DFT results

1. thallium ejected from its lattice site in GaSb under an applied strain of +2%: PBEsol with the dimer method barrier against return 0.469 eV